Computed values

Q: What does r²SCAN+rVV10 give for hydroxylated monoclinic HfO2(-111), with 2.3 terminal OH and 2.3 bridging OH per nm², after replacing 4.6 OH per nm² by Cl (1.31 nm² slab cell) (remark: from a provisional projection)?
A: The mean ICOHP for Cl-Hf pairs where the added Cl binds to 2 Hf is -3.10 eV and the mean Cl-Hf bond order (ICOBI) for added Cl bonded to 2 Hf is 0.47.

Task: estimate the HSE06+rVV10 on r²SCAN+rVV10 geometries result for Al (single atom) / free-standing pristine hexagonal SiO2 bilayer (remark: not checked against measurements).
Answer: out-of-plane migration barrier through the layer from the landing site 0.94 eV

Task: estimate the DFT (r2SCAN) result for the (31-42) twin interface in MoP (WC type) (remark: not checked against measurements).
Answer: grain boundary formation energy 1.900 J m-2 and interfacial excess volume per unit area 0.28 Å

Q: What does r²SCAN+rVV10 give for a shorted MIM structure with silicon-terminated CoSi2(001) plates and a (100)-oriented P42/nmc HfO2 dielectric (8 cation planes thick, clamped to the polar phase's lattice, pseudocubic indices, fourfold axis in the plane along the polar phase's long axis, fluorite-type CoSi2 strained to fit the film, abrupt single-domain model, at the narrower of its two interfaces) (remark: not checked against measurements; the electrode is strained by up to 5.6%; the film's middle turned polar; the film reconstructed here)?
A: The distance between the film's outermost cation plane and the first electrode plane is 2.46 Å, the out-of-plane buckling of the electrode's atomic layer adjacent to the film is 0.11 Å, the electrode Bader charge (half nearest the interface) is 2.66 e/nm², the average Bader charge of the film's outermost O atoms is -1.48 e and the signed distance from the film's outermost cation plane to its outermost oxygen atom (outward positive) is 0.83 Å.

Task: estimate the rev-vdW-DF2//r²SCAN+rVV10 result for CF4 on an isolated h-BN monolayer (no support) (undissociated, 0.74 molecules/nm²) (remark: not checked against measurements).
Answer: adsorption energy, defined as E(adsorbate/surface) − E(surface) − E(free adsorbate) -0.16 eV

Q: What does transition-state theory on ωB97M-V//r²SCAN+rVV10 give for (cyclopentadienyl)tris(dimethylamido)hafnium adsorbed on a full inhibitor layer of 2,2,6,6-tetramethyl-3,5-heptanedione (enol) (bound by Hthd + NH2* → C11H19O2* + NH3; 1.7 per nm²) on a-Si3N4 with 4.3 NH2/nm² and 4.3 NH/nm² (in-plane cell area 1.16 nm²) (remark: not checked against measurements; one patch of a glass that a learned potential made; the slab has a lower form; with estimated vibrations)?
A: The log10 of the first-order rate constant for molecular desorption in s⁻¹ at 150 °C is 10.2, the log10 of the first-order rate constant for molecular desorption in s⁻¹ at 250 °C is 11.9 and the log10 of the first-order rate constant for molecular desorption in s⁻¹ at 350 °C is 13.1.

Task: estimate the RPBE result for interstitial Ti in Ti5Si3 (space group P63/mcm) (remark: not checked against measurements; its lowest form is Ti on Si's site plus Si interstitial; uses lower magnetic states in which it wasn't relaxed).
Answer: effective defect formation energy in the stoichiometric compound at 300 °C 2.50 eV and E_b (positive means attraction) for Ti on Si's site and Si interstitial 0.43 eV

Task: estimate the optB88-vdW//PBE0-D3(BJ) result for the gas-phase reaction Al(MeCp)Cl2 → AlHCl2 + cyclo[C(CH2)CHCHCHCH] (remark: the same calculation in ωB97M-V missed its lab check on main-group barriers; the saddle lies below the separated products; a bond opens before this saddle, over an unknown barrier).
Answer: ΔH‡ at 298 K for one step 167.3 kJ mol⁻¹

Q: What does HSE06 on r²SCAN geometries give for a single In atom inserted into an amorphous SiCN:H network with 39 at.% H (q = 0, average of the lowest-energy sites of the cells) (remark: not checked against measurements; the glass is a bond-switching model)?
A: The E_sol vs. isolated In atom is -0.43 eV.

Task: estimate the LAK result for TlPdY (space group P-62m) (structure optimized with r2SCAN).
Answer: average Fermi velocity 5.09 ×10⁵ m/s

Task: estimate the a collision-limit estimate on r²SCAN-D4//PBE0-D3(BJ) result for the gas-phase reaction Rh(acac)(C4H6) → Rh(acac) + butadiene (C4H6: butadiene, acac: acetylacetonato) (remark: not checked against measurements; a ground state's spin is unsure).
Answer: log10 of the upper limit to the high-pressure-limit rate constant (s⁻¹) at 200 °C -15.9, log10 of the upper limit to the high-pressure-limit rate constant (s⁻¹) at 300 °C -9.7 and log10 of the upper limit to the high-pressure-limit rate constant (s⁻¹) at 400 °C -5.3

Task: estimate the r²SCAN+rVV10 result for t-phase Hf0.5Zr0.5O2 (P42/nmc) with 6.25% Ga (cation-site basis) and 1.56% compensating O vacancies (O-site basis) (Hf15Zr15Ga2O63 SQS supercell, one configuration, matched to the polar phase's (111) plane at -3% biaxial strain, own lowest-energy orientation) (remark: this method missed its lab check; the tetragonal cell is distorted, and is tetragonal only on average).
Answer: energy relative to the antipolar Pbca film -41.2 meV per formula unit

Q: What does harmonic transition-state theory on rev-vdW-DF2 give for the reaction RhO(hfac)* → Rh(hfac)* + O* on Rh(111) (hfac: hexafluoroacetylacetonate) (remark: this method missed its lab check on barriers)?
A: The log₁₀ of the forward rate constant k_f (s⁻¹) at 200 °C is 7.7, the log₁₀ of the forward rate constant k_f (s⁻¹) at 300 °C is 8.7, the log₁₀ of the forward rate constant k_f (s⁻¹) at 400 °C is 9.3 and the log10 of the reverse rate coefficient in s⁻¹ per surface site at 300 °C, for unit coverages of the reacting species is 9.7.

Task: estimate the HSE06 on r²SCAN geometries result for an O atom (bonded to 2 In, 1 Ga and 1 Zn; 3.22 Å from the defect) at interstitial H (charge +1; as a hydroxyl; nearest metals Zn at 2.3 Å, Zn at 2.4 Å, In at 2.7 Å, In at 2.8 Å and Ga at 2.9 Å) in amorphous In-Ga-Zn oxide (In:Ga:Zn = 4:2:3) (remark: such values missed their lab check; a learned potential made the glass; the structure isn't a minimum in HSE06; includes a lasting rearrangement of the glass).
Answer: electric quadrupole coupling constant C_Q of the O-17 nucleus 2.07 MHz

Task: estimate the B2GP-PLYP-D3(BJ)//ωB97X-D3(BJ) result for the gas-phase dissociative electron attachment e⁻ + SeF3 → SeF2 + F⁻ (remark: not checked against measurements).
Answer: reaction threshold energy from thermochemistry at 0 K -0.70 eV

Q: What does r²SCAN ΔSCF on r²SCAN+rVV10 geometries give for a C atom (bonded to 3 H and N; one of 8 alike) of intact adsorbed Zr(NMe2)4 on clean a-InGaZnO4 slab (at a coverage of 0.86/nm²) (remark: not checked against measurements; one small patch, and a learned potential made the glass; partly dissociated, with a bond stretched by over 18%)?
A: The ΔE_b(C 1s) vs. gas-phase Zr[N(CH3)2]4 (C bonded to 3 H and N) is 0.29 eV, the ΔE_initial(C 1s) relative to C bonded to 3 H and N in Zr(NMe₂)₄(g) is 1.39 eV and the final-state (screening) part of the C 1s shift (relative to C bonded to 3 H and N in gaseous Zr(NMe2)4) is -1.10 eV.